PtNi3 in I4/mmm, (100) surface, 7.2 Å film / HSEsol (remark: doubtful: the cells may be in different spin or electronic states, so their differences needn't come from the stated change) / density of states within about 0.2 eV of the Fermi level: 0.289 states/eV per atom / spin polarisation near the Fermi level: -33.16 % / largest spin moment on one atom: 1.308 μB
WRu5Al4 in P4/mmm, (101) surface, 11.7 Å film / r²SCAN+SOC / density of states within about 0.2 eV of the Fermi level: 0.639 states/eV per atom
Ag5Sn in Cmmm / vdW-DF2 (remark: doubtful: it relaxed to a cell whose proportions differ from the given one's by over 8%) / density of states within about 0.2 eV of the Fermi level: 0.360 states/eV per atom
(010) HfMoN2 surface in Pnma, film thickness 7.5 Å / rev-vdW-DF2 / density of states within about 0.2 eV of the Fermi level: 0.404 states/eV per atom
(010) Al3CoTi4 surface in Cm, film thickness 6.0 Å / HSE / density of states within about 0.2 eV of the Fermi level: 0.567 states/eV per atom
(110) Heusler Co2FeGa surface, film thickness 8.0 Å / GGA-PBEsol / density of states within about 0.2 eV of the Fermi level: 0.764 states/eV per atom / largest spin moment on one atom: 2.792 μB
Sr2NiO3Cl in P4/nmm, (100) surface, 9.5 Å film / GGA-PBEsol / density of states within about 0.2 eV of the Fermi level: 0.267 states/eV per atom / spin polarisation near the Fermi level: 21.54 % / largest spin moment on one atom: 0.769 μB
(100) BaCuGe3 surface in I4mm, film thickness 4.5 Å / r²SCAN / density of states within about 0.2 eV of the Fermi level: 0.567 states/eV per atom
F6Hg2Nb in P-31m / GGA-PBEsol / density of states within about 0.2 eV of the Fermi level: 0.072 states/eV per atom
ScZr5Zn4 in P4/mmm / HISS / density of states within about 0.2 eV of the Fermi level: 0.443 states/eV per atom
Cr2ZrS4 in C2/m, (001) surface, 16.2 Å film / BEEF-vdW / density of states within about 0.2 eV of the Fermi level: 0.493 states/eV per atom / spin polarisation near the Fermi level: 41.18 % / largest spin moment on one atom: 2.896 μB
(110) Au4Sc5Zr surface in P4/mmm, film thickness 9.4 Å / SOGGA / density of states within about 0.2 eV of the Fermi level: 1.004 states/eV per atom
Se4TeV in C2/m, 2D form, 1-layer-thick film / r²SCAN+SOC / density of states within about 0.2 eV of the Fermi level: 0.189 states/eV per atom / largest spin moment on one atom: 1.603 μB / largest orbital moment on one atom, in size: 0.039 μB
(100) Au2Bi2Ge surface in P-1, film thickness 7.9 Å / HSE / density of states within about 0.2 eV of the Fermi level: 0.293 states/eV per atom
La2PtGa in P21/m, (100) surface, 5.7 Å film / HSE / density of states within about 0.2 eV of the Fermi level: 0.741 states/eV per atom
Ga6La2Ni in Fm-3m / OFR2 / density of states within about 0.2 eV of the Fermi level: 0.322 states/eV per atom